DFT results

LAK on r2SCAN geometries predicts that an O atom (neighbours Zn at 1.94 Å (which has 4 O), Zn at 1.98 Å (4 O), Zn at 1.99 Å (5 O), Zn at 2.15 Å (4 O); 3.55 Å from the defect) at an O vacancy (charge 0; the missing O was bonded to 4 Zn; nearest metals Zn at 1.5 Å, Zn at 1.9 Å, Zn at 2.2 Å, Zn at 2.3 Å and Zn at 3.3 Å) in a-InZnO (In:Zn = 1:3) (remark: such values missed their lab check; a learned potential made the glass; includes a lasting rearrangement of the glass) has a C_Q (e²qQ/h) of ¹⁷O of -2.73 MHz and an electric-field-gradient (EFG) asymmetry η of 0.85.

r2SCAN + Boltzmann transport with a constant relaxation time gives alpha-ThSi2-type lanthanum disilicide (at the r2SCAN equilibrium geometry) (remark: this method missed its lab check on Hall coefficients for a constant mean free path) a low-field ordinary Hall constant at 295 K for a field applied along the a direction (positive if hole-like) of -2.57 ×10⁻¹⁰ m³/C, an ordinary Hall coefficient R0 in the low-field limit (T = 295 K, H ∥ c, negative for electrons) of 1.03 ×10⁻¹⁰ m³/C and a directionally averaged low-field Hall coefficient R0 at T = 295 K of -1.37 ×10⁻¹⁰ m³/C.

PBE0-D3(BJ)//ωB97X-D3(BJ) gives the gas-phase DEA reaction SiClBrI + e⁻ → SiClBr⁻ + I (remark: not checked against measurements) a thermochemical threshold Eth(0 K) of 0.21 eV.

ωB97M-V/SMD//B3LYP-D4 predicts that the first intermediate in the aqueous cleavage of the Si-N bond of Si(NHSiH3)3-NH2 (a cluster model of silicon nitride) by water (helped by ethylenediamine) (3 further explicit waters, etchant at 1 mol/L, associative path; at this point: adduct) has a Si–N(leaving group) Wiberg bond index of 0.60, a charge of the central Si in Knizia's intrinsic atomic orbital scheme of 1.68 e, an IAO atomic charge on the departing N atom of -0.99 e and a Wiberg bond order of the new Si–O bond of 0.45.

ωB97M-V//ωB97X-D3(BJ) predicts that the gas-phase dissociation NbF2Cl⁻ → NbF2 + Cl⁻ (remark: not checked against measurements; a ground state's spin is unsure) has a dissociation energy D_0 of 2.13 eV.

HSE06 at r2SCAN's lattice gives C on Si's site next to Ga on Si's site in α-quartz SiO2 (P3221) (charge -1, C1 symmetry, local vibrational mode: the 3rd highest of 5, in a phonon gap) (remark: its lab check passed, but had no case like this) a harmonic wavenumber of 978 cm⁻¹.

HSE06 predicts that a lithium–hydrogen defect pair (Li(Zn)–H(i)) in monoclinic IGZO (P2/m, #10) (Ga and Zn ordered in rows, charge +1, spin 1/2, about C1 symmetry, nucleus: Ga with 5 O at 1.85 to 2.11 Å, 1.97 Å from the atom with the most spin) has a CQ(⁶⁹Ga) of 23.9 MHz, an EFG asymmetry (Vxx − Vyy)/Vzz of 0.59, a spin density integrated over the atom's Voronoi cell of -0.010 electrons, an integrated s spin density inside the atomic PAW sphere of -0.004 electrons, a net p-electron spin within the atom's projector augmented-wave sphere of -0.008 electrons and a d-orbital spin population in the atom's PAW sphere of -0.001 electrons.

harmonic transition-state theory on optB88-vdW//rev-vdW-DF2 predicts that the reaction RhCp(CO)2* → Rh(cyclo[CCHCHCHCH])(CO)2* + H* on Al/Rh-terminated RhAl(110) (remark: the same calculation in rev-vdW-DF2 missed its lab check on barriers) has a 200 °C forward rate constant, log10(k/s⁻¹) of 4.8, a 300 °C forward rate constant, log10(k/s⁻¹) of 6.2, a 400 °C forward rate constant, log10(k/s⁻¹) of 7.2, a log10 of the reverse rate coefficient in s⁻¹ per surface site at 300 °C, for unit coverages of the reacting species of 4.6 and a reactive sticking coefficient at 300 °C (log10) of 0.0.

r2SCAN (VASP) predicts that In solute atom at an B lattice site, coherent TB on (111), in cubic boron phosphide (F-43m, #216) (rotation twin, q = 0, ΔE = E(defect at twin) − E(defect in bulk)) (remark: not checked against measurements) has a segregation energy E_seg (negative if favourable) in locally hexagonal stacking, 1.0 Å from the fault centre on the anion-face side of -0.192 eV, a site energy at 1.6 Å from the fault center toward the cation face (cubic stacking) of -0.154 eV, a site energy at 3.6 Å from the fault center toward the anion face (cubic stacking) of 0.056 eV, a site energy at 4.3 Å from the fault center toward the cation face (cubic stacking) of 0.012 eV and a site energy at 6.9 Å from the fault center toward the cation face (cubic stacking) of 0.002 eV.

ωB97M-V//ωB97X-D3(BJ) gives gaseous FeF (name: iron monofluoride) (remark: a ground state's spin is unsure) a cation relaxation energy (E_relaxed − E_neutral geometry) of -0.11 eV and an anion energy change on optimisation from the neutral molecule's geometry of -0.03 eV.

HSE06 on r2SCAN geometries gives Ge substituting for In at the (110) antiphase boundary in cubic indium(III) phosphide (F-43m, #216) (after in-plane rigid-body translation from the ideal configuration, in the +1 charge state) (remark: not checked against measurements; the reference site may not be converged) a segregation energy at the site closest to the fault plane (negative = bound) of -0.436 eV.

LDA predicts that antipolar orthorhombic (Pbca) ZrO2 doped with 6.25 cat.% Ti (+1% biaxial strain relative to the polar phase's (111) plane, lowest-energy orientation for this phase, one Zr30Ti2O64 SQS cell) (remark: not checked against measurements) has an energy relative to the polar orthorhombic Pca2_1 film of -4.4 meV per formula unit.

optB88-vdW//rev-vdW-DF2 predicts that the reaction Ti(CH3CH(CH2)CH3)Br3* + H* → TiBr3* + CH3CH(CH3)CH3* on Al-terminated γ-TiAl(110) (remark: this method puts whole depositions too far uphill) has a reaction energy for separately adsorbed reactants and products of -0.02 eV.

r2SCAN with semicore states gives an O atom (bonded to 2 Ga and 2 Zn at 1.88 to 2.24 Å) in amorphous 1:3:2 indium-gallium-zinc oxide (pristine structure from quench run 1) (remark: such values missed their lab check; a learned potential made the glass) a C_Q (e²qQ/h) of ¹⁷O of 3.68 MHz.

HSE06 on r2SCAN+rVV10 geometries predicts that monolayer MoS2 on a polar monolayer of CuInP2S6 (2×2 on 1×1 cells, the polar layer strained to fit, the polar layer's dipole towards MoS2, which lies on its side with the Cu) (remark: not checked against measurements) has a calculated E_gap of 2.08 eV.

r2SCAN+rVV10 on rev-vdW-DF2 geometries predicts that an ordered monolayer of the thiol C12H10S (R-SH → RS* + H*, R = biphenyl-4-yl, H* on a surface anion) on pristine α-Al2O3(0001) (remark: not checked against measurements; a small difference, which magnifies errors) has a reaction energy ΔEr per molecule inserted into the monolayer (from 2.56 to 3.41 molecules/nm², negative if downhill) of -2.3 eV and a reaction energy ΔEr per molecule inserted into the monolayer (from 3.41 to 5.11 molecules/nm², negative if downhill) of -1.8 eV.

a collision-limit estimate on r2SCAN-D4//PBE0-D3(BJ) with Lindemann falloff gives the gas-phase reaction CH3OH → CH2OH + H (remark: not checked against measurements) a log k upper limit (base 10, k in s⁻¹) at 300 °C and 100 Pa N2 of -19.9.

PBE0-D3(BJ) predicts that gaseous SiBr3 has a d(Si-Br), centre to ligand of 2.213 angstrom, an intrinsic atomic orbital partial charge on the central silicon of 0.61 e and a QTAIM charge on the central Si of 1.94 e.

rev-vdW-DF2 predicts that Cl adatom layer on HfN(100) terminated by both Hf and N atoms (1.03 nm² of surface per periodic cell) (remark: the program warned about an electronic state) has a Φ(θ = 4.9 nm⁻²) of 5.54 eV, a Δq_Bader per adsorbate (mean, negative for electron gain) at 4.9 nm⁻² of -0.63 e, a Φ(θ = 6.8 nm⁻²) of 5.68 eV, a Δq_Bader per adsorbate (mean, negative for electron gain) at 6.8 nm⁻² of -0.60 e, a Φ(θ = 7.8 nm⁻²) of 5.81 eV and a Δq_Bader per adsorbate (mean, negative for electron gain) at 7.8 nm⁻² of -0.59 e.

r2SCAN on HSE06 geometries predicts that a gallium vacancy in 3C-gallium(III) phosphide (charge q = -1, electron spin 1, symmetry ≈ C_3v) has a total spin-up minus spin-down population of the Ga atoms of 0.16 electrons and a total spin-up minus spin-down population of the P atoms of 1.84 electrons.

r2SCAN + transition-state theory predicts that an O vacancy holding two H in amorphous In-Zn oxide (In:Zn = 1:1) (per-site values, averaged) (remark: a learned potential made the glass; not checked against measurements) has a lg(k/s⁻¹) for the lowest-barrier H jump from metal to metal at 100 °C in charge state 0 of 4.8, a lg(k/s⁻¹) for the lowest-barrier H jump from metal to metal at 250 °C in charge state 0 of 7.3 and a lg(k/s⁻¹) for the lowest-barrier H jump from metal to metal at 400 °C in charge state 0 of 8.7.

LC-ωPBE + transition-state theory with a kT/h prefactor gives a Si•(Si₂Ge) dangling bond near the HfO2/SiO2/Si0.75Ge0.25(001) interface with the Si0.75Ge0.25 held to the Si in-plane lattice (0.4 Å into the Si0.75Ge0.25 from interface 1, the upper (001) face of Si0.75Ge0.25 against SiO2, total charge 0, reaction: Si• + H2O → Si-OH + H) (remark: one path at one site in one model; the released atom ends up bonded, not free; the start differs between HSE06 and r2SCAN; not checked against measurements) a log10 of the forward rate constant (s⁻¹) from the ZPE-corrected barrier at 125 °C of 1.5 and a log10 of the forward rate constant (s⁻¹) from the ZPE-corrected barrier at 400 °C of 6.4.

PBEsol gives Mo on Cu(100)-supported pseudomorphic bilayer Co (one adatom) (remark: functionals disagree on its spin; the added element's arrangement is assumed) a distance to the closest Co atom at the transition state for the easiest surface hop of 2.09 angstrom, an elevation above the unadsorbed surface's outermost atom at the activated state of the easiest hop of 1.40 angstrom, a Bader charge at the transition state for the most favourable hop of 0.41 e and an abs(μ_spin) on the adatom (Hirshfeld, easiest-hop saddle) of 0.99 μ_B.

r2SCAN+rVV10 predicts that Zr-doped o-HfO2 (Pca2₁) at 75% of the cation sites, with the dopants layered in successive adjacent cation planes perpendicular to a (Pbcm-mediated uniform switching, O displaced through the metal planes, Zr24Hf8O64 supercell, no external stress) has a transition-state volume per cation of 32.83 Å^3 and a calculated E_gap (at the transition state) of 4.56 eV.